polar Pca2₁ phase of ZrO2 with 3.12 cat.% Gd and F on 1.56% of anion sites, zero external stress, single Zr31GdO63F SQS cell, lowest-lying free (unconstrained) switching path found, 32-f.u. cell; DFT (LDA) (remark: not checked against measurements; its saddle is one of uniform reversal); ferroelectric switching barrier 34.6 meV per formula unit
wurtzite GaN containing 8.33 at.% scandium relative to total cations, (0001) film under 0% biaxial strain, one quasirandom Ga44Sc4N48 supercell, lowest of the unconstrained polarization-reversal paths found, 48 f.u. reversed; HSE06 on r²SCAN+rVV10 geometries (remark: not checked against measurements); ferroelectric switching barrier 100.9 meV per formula unit
La,Ga-codoped polar orthorhombic (Pca2_1) Hf0.5Zr0.5O2 with La on 3.12% and Ga on 3.12% of the cation sites and compensating vacancies on 1.56% of the O sites, fully relaxed, one Hf15Zr15LaGaO63 SQS, uniform switching through the tetragonal P4_2/nmc structure; DFT (r2SCAN) (remark: not checked against measurements; the tetragonal structure is distorted); ferroelectric switching barrier 43.8 meV per formula unit; energy of the switched state relative to the initial state, with the dopant sites unchanged 22.4 meV per formula unit; switched charge density along c divided by two (P_s) 45.8 μC/cm2
wurtzite Al0.75Sc0.25N containing 16.7 at.% yttrium relative to total cations, (0001) epitaxial film, biaxial strain of 0%, alloy modelled by one Al28Sc12Y8N48 SQS, spatially uniform P reversal passing through hexagonal BN-like layers; DFT (LDA) (remark: not checked against measurements); ferroelectric switching barrier 187.8 meV per formula unit; energy of the switched state relative to the initial state, with the dopant sites unchanged -1.1 meV per formula unit
wurtzite GaN containing 16.7 at.% lutetium relative to total cations, (0001) film under +1% biaxial strain, one quasirandom Ga40Lu8N48 supercell, lowest of the unconstrained polarization-reversal paths found, 48 f.u. reversed; r²SCAN+rVV10 (remark: not checked against measurements); ferroelectric switching barrier 95.3 meV per formula unit
polar orthorhombic (Pca21) ZrO2 with Ce on 6.25% of the cation sites, (111) film at +3% biaxial strain, one quasi-random Zr30Ce2O64 cell, lowest unconstrained path found for polarization reversal in 32 formula units; r²SCAN+rVV10 (remark: not checked against measurements; its saddle is one of uniform reversal); ferroelectric switching barrier 3.0 meV per formula unit
germanium-doped wurtzite Al0.67Sc0.33N (12.5% of the cation sites) with 4.17% compensating cation vacancies, zero external stress, single Al24Sc16Ge6N48 SQS cell, concerted ferroelectric switching via layered hexagonal geometry; DFT (PBEsol) (remark: not checked against measurements); ferroelectric switching barrier 78.3 meV per formula unit; energy of the switched state relative to the initial state, with the dopant sites unchanged -0.4 meV per formula unit; switched charge density along c divided by two (P_s) 106.2 μC/cm2
Pca2₁ ZrO2 with 3.12% Mg on cation sites, compensated by vacancies on 1.56% of O sites, (001) film, +2% biaxial strain, Zr31MgO63 SQS cell, homogeneous polarization switching via Pbcm with O crossing the cation planes; r²SCAN+rVV10 (remark: not checked against measurements); ferroelectric switching barrier 134.4 meV per formula unit; energy of the switched state relative to the initial state, with the dopant sites unchanged 0.0 meV per formula unit; switched charge density along c divided by two (P_s) 69.0 μC/cm2
wurtzite GaN containing 33.3 at.% dysprosium relative to total cations, zero external stress, single Ga32Dy16N48 SQS cell, lowest-lying free (unconstrained) switching path found, 48-f.u. cell; HSE06 on r²SCAN+rVV10 geometries (remark: not checked against measurements); ferroelectric switching barrier 46.5 meV per formula unit
Pca2₁ ZrO2 with Sc on 3.12% and Ta on 3.12% of the cation sites, unstressed, a single quasi-random Zr30ScTaO64 supercell, uniform P reversal in which polar and spacer layers trade places; r²SCAN+rVV10 (remark: not checked against measurements; another path to the same state is lower); ferroelectric switching barrier 99.4 meV per formula unit
wurtzite AlN containing 33.3 at.% gadolinium relative to total cations, (0001) epitaxial film, biaxial strain of +2%, alloy modelled by one Al32Gd16N48 SQS, spatially uniform P reversal passing through hexagonal BN-like layers; DFT (PBEsol) (remark: not checked against measurements); ferroelectric switching barrier 244.0 meV per formula unit; energy of the switched state relative to the initial state, with the dopant sites unchanged 1.4 meV per formula unit
wurtzite AlN with B on 16.7% of the cation sites, with the dopants filling whole columns along c, stress-free, Al40B8N48 cell, uniform polarization reversal through the layered hexagonal structure; DFT (LDA) (remark: not checked against measurements); ferroelectric switching barrier 362.8 meV per formula unit; energy of the switched state relative to the initial state, with the dopant sites unchanged 0.0 meV per formula unit
wurtzite-type GaN with calcium substituted on 8.33% and germanium on 8.33% of the cation sites, zero external stress, single Ga40Ca4Ge4N48 SQS cell, lowest-lying free (unconstrained) switching path found, 48-f.u. cell; DFT (LDA) (remark: not checked against measurements); ferroelectric switching barrier 94.4 meV per formula unit
polar orthorhombic (Pca21) Hf0.5Zr0.5O2 with Ge on 6.25% of the cation sites and uncompensated vacancies on 3.12% of the O sites, stress-free, one quasi-random Hf15Zr15Ge2O62 cell, uniform polarization reversal with the polar and spacer layers swapping roles; HSE06 on r²SCAN+rVV10 geometries (remark: not checked against measurements); ferroelectric switching barrier 58.2 meV per formula unit
Pca2₁ HfO2 with 3.12% Sr on cation sites, compensated by vacancies on 1.56% of O sites, (001) film under -2% biaxial strain, one quasirandom Hf31SrO63 supercell, lowest of the unconstrained polarization-reversal paths found, 32 f.u. reversed; DFT (PBEsol) (remark: not checked against measurements; the path passes a structure below both polar states); ferroelectric switching barrier 28.5 meV per formula unit
polar orthorhombic (Pca21) HfO2 with Fe on 6.25% of the cation sites and compensating vacancies on 1.56% of the O sites, stress-free, one quasi-random Hf30Fe2O63 cell, uniform polarization reversal through the tetragonal structure; DFT (r2SCAN) (remark: not checked against measurements; the tetragonal structure is distorted); ferroelectric switching barrier 60.1 meV per formula unit; energy of the switched state relative to the initial state, with the dopant sites unchanged 6.8 meV per formula unit; switched charge density along c divided by two (P_s) 47.8 μC/cm2
Pca2₁ Hf0.5Zr0.5O2 with 6.25% Fe on cation sites, compensated by vacancies on 1.56% of O sites, unstressed, a single quasi-random Hf15Zr15Fe2O63 supercell, uniform P reversal in which polar and spacer layers trade places; HSE06 on r²SCAN+rVV10 geometries (remark: not checked against measurements; may be too low, as this method's own top may lie elsewhere; another path to the same state is lower); ferroelectric switching barrier 43.7 meV per formula unit
wurtzite Al0.67Sc0.33N containing 16.7 at.% lanthanum relative to total cations, zero external stress, single Al24Sc16La8N48 SQS cell, concerted ferroelectric switching via layered hexagonal geometry; HSE06 on r²SCAN+rVV10 geometries (remark: not checked against measurements); ferroelectric switching barrier 147.6 meV per formula unit
wurtzite GaN with Zn on 8.33% of the cation sites and O on 8.33% of the anion sites, stress-free, one quasi-random Ga44Zn4N44O4 cell, uniform polarization reversal through the layered hexagonal structure; DFT (LDA) (remark: not checked against measurements); ferroelectric switching barrier 439.1 meV per formula unit; energy of the switched state relative to the initial state, with the dopant sites unchanged 0.1 meV per formula unit
Pca2₁ HfO2 with 3.12% Ca on cation sites, compensated by vacancies on 1.56% of O sites, (111) film, +1% biaxial strain, Hf31CaO63 SQS cell, homogeneous polarization switching via Pbcm with O crossing the cation planes; HSE06 on r²SCAN+rVV10 geometries (remark: not checked against measurements); ferroelectric switching barrier 193.9 meV per formula unit
Pca2₁ ZrO2 with Y on 3.12% and Ta on 3.12% of the cation sites, fully relaxed, one Zr30YTaO64 SQS, uniform switching through the tetragonal P4_2/nmc structure; DFT (PBEsol) (remark: not checked against measurements); ferroelectric switching barrier 38.7 meV per formula unit; energy of the switched state relative to the initial state, with the dopant sites unchanged -1.6 meV per formula unit; switched charge density along c divided by two (P_s) 54.0 μC/cm2
Pca2₁ ZrO2 with Y on 6.25% and Ta on 6.25% of the cation sites, fully relaxed, one Zr28Y2Ta2O64 SQS, uniform switching through the tetragonal P4_2/nmc structure; r²SCAN+rVV10 (remark: not checked against measurements); ferroelectric switching barrier 37.5 meV per formula unit; energy of the switched state relative to the initial state, with the dopant sites unchanged -3.5 meV per formula unit; switched charge density along c divided by two (P_s) 52.9 μC/cm2
wurtzite GaN containing 16.7 at.% boron relative to total cations, (0001) film under +3% biaxial strain, one quasirandom Ga40B8N48 supercell, lowest of the unconstrained polarization-reversal paths found, 48 f.u. reversed; r²SCAN+rVV10 (remark: not checked against measurements); ferroelectric switching barrier 98.5 meV per formula unit
wurtzite Al0.67Sc0.33N containing 8.33 at.% boron relative to total cations, zero external stress, single Al28Sc16B4N48 SQS cell, concerted ferroelectric switching via layered hexagonal geometry; r²SCAN+rVV10 (remark: not checked against measurements); ferroelectric switching barrier 123.0 meV per formula unit; energy of the switched state relative to the initial state, with the dopant sites unchanged 22.8 meV per formula unit
Pca2₁ HfO2 with 6.25% Sc on cation sites, compensated by vacancies on 1.56% of O sites, σ = 0, Hf30Sc2O63 SQS (one configuration), homogeneous P reversal through Pbcm, O anions traversing the metal planes; r²SCAN+rVV10 (remark: not checked against measurements); ferroelectric switching barrier 166.3 meV per formula unit; energy of the switched state relative to the initial state, with the dopant sites unchanged 1.8 meV per formula unit; switched charge density along c divided by two (P_s) 67.5 μC/cm2
Pca2₁ Hf0.5Zr0.5O2 with 6.25% Sc on cation sites, compensated by vacancies on 1.56% of O sites, (001)-oriented film at -1% epitaxial strain, biaxial, one Hf15Zr15Sc2O63 special quasirandom structure, uniform switching through the t-phase; HSE06 on r²SCAN+rVV10 geometries (remark: not checked against measurements); ferroelectric switching barrier 45.6 meV per formula unit
polar orthorhombic (Pca21) ZrO2 with B on 6.25% of the cation sites and compensating vacancies on 1.56% of the O sites, stress-free, one quasi-random Zr30B2O63 cell, lowest unconstrained path found for polarization reversal in 32 formula units; r²SCAN+rVV10 (remark: not checked against measurements; the saddle is unconfirmed); ferroelectric switching barrier 61.7 meV per formula unit
polar o-HfO2 with 12.5% of the cations replaced by Ce, σ = 0, Hf28Ce4O64 SQS (one configuration), homogeneous P reversal through Pbcm, O anions traversing the metal planes; HSE06 on r²SCAN+rVV10 geometries (remark: not checked against measurements); ferroelectric switching barrier 191.3 meV per formula unit
polar orthorhombic (Pca21) ZrO2 with Sn on 6.25% of the cation sites, stress-free, one quasi-random Zr30Sn2O64 cell, uniform polarization reversal through the tetragonal structure; HSE06 on r²SCAN+rVV10 geometries (remark: not checked against measurements); ferroelectric switching barrier 37.7 meV per formula unit
polar o-Hf0.5Zr0.5O2 with 6.25% of the cations replaced by Ce, (111) film under +3% biaxial strain, one quasirandom Hf15Zr15Ce2O64 supercell, lowest of the unconstrained polarization-reversal paths found, 32 f.u. reversed; r²SCAN+rVV10 (remark: not checked against measurements); ferroelectric switching barrier 8.1 meV per formula unit
polar o-ZrO2 with 6.25% of the cations replaced by Ge, (111)-oriented film at +2% epitaxial strain, biaxial, one Zr30Ge2O64 special quasirandom structure, uniform switching through the t-phase; DFT (LDA) (remark: not checked against measurements; the polar phase is strongly distorted; the tetragonal structure is distorted); ferroelectric switching barrier 21.3 meV per formula unit; energy of the switched state relative to the initial state, with the dopant sites unchanged 19.2 meV per formula unit; switched charge density along c divided by two (P_s) 40.9 μC/cm2
Pca2₁ ZrO2 with 9.38% Mn on cation sites, compensated by vacancies on 4.69% of O sites, fully relaxed, one Zr29Mn3O61 SQS, uniform switching through the tetragonal P4_2/nmc structure; r²SCAN+rVV10 (remark: not checked against measurements; a more distorted form of the stress-free polar phase is lower; probably an upper bound; an electronic state is unsure; the tetragonal structure is no minimum here, so the path may pass by others); ferroelectric switching barrier 15.1 meV per formula unit